First-principles data

## Ta2Se3 (P21/m), (110) surface, 11.9 Å film
DFT (LDA) results
remark: doubtful: it includes the strain energy of another functional's geometry
γ_surf: 1.52 J/m2

## KYTe4 (#125)
DFT (LDA) results
atomic volume: 31.9 Å³ per atom

## KIO3 (R3), Cl substituting for O (site 2 of 4), 1 in 24
LAK results
remark: doubtful: the k-mesh, or the interpolation on it, may be too coarse
theoretical widest band gap in the vicinity of the Fermi level: 1.913 eV
experiment: undoped KIO3 (P1): optical gap = 4.02 eV (single crystal, 298 K, optical absorption edge)

## Pt4S2Se3Te3 (#6), neutral Se_Te (site 3 of 3), supercell of 24 atoms
DFT-PBEsol results
mean outward relaxation of the nearest neighbours around the defect: -0.028 Å
largest atomic shift in the host crystal: 0.079 Å

## IrRhNiAl3 (#156)
mBEEF results
DOS within ~0.4 eV of EF: 0.489 states/eV per atom

## TaWS2Se2, 2D slab
DFT-PBEsol results
remark: doubtful
workfunction: 5.73 eV

## (100) PtNi2Cu5 surface (#139), thickness t = 9.0 Å
BEEF-vdW results
remark: doubtful: it includes the strain energy of another functional's geometry
γ_surf: 1.67 J/m2

## Nb2Au (P4/nmm), (100) surface, 6.7 Å film
r2SCAN+rVV10 results
γ_surf: 2.60 J/m2

## TiMoC2 (R-3m), (10-10) surface, 3.5 Å film
DFT-r2SCAN results
DOS within ~0.2 eV of EF: 0.552 states/eV per atom

## Ta4Nb4AsP7 (#8), neutral V_Nb (site 4 of 4), 32-atom cell, chemical potentials of the pure elements
MS-PBEl results
remark: doubtful: it includes the strain energy of another functional's geometry
E_f: 4.68 eV

## NiAlNO (P4/nmm), (101) surface, 15.6 Å film
HSE12s results
remark: doubtful: it includes the strain energy of another functional's geometry
γ_surf: 0.54 J/m2

## Ni3Si4 (R-3m), (11-20) surface, 5.4 Å film
DFT-r2SCAN results
workfunction: 4.96 eV

## Pt4BiSb3Se4 (#8)
PET-MAD-S 1.6 (machine-learned potential) results
bulk modulus K: 92 GPa

## CsCl-type RuAl, Gd_Ru, doped with 12.5% gadolinium
DFT-PBEsol results
unit cell dimension a: 3.046 Å
mean dopant-site bond length (CN = 8): 2.834 Å
per-atom volume change ΔV/V0: 7.251 %

## PdAuAg, (100) film, about 9 Å thick (on the ordered crystal's own axes)
TASK results
workfunction: 4.45 eV

## Cs2SrZn2Se4 (C2/m), (010) surface, 8.5 Å film
DFT-r2SCAN results
VBM depth below vacuum: 4.15 eV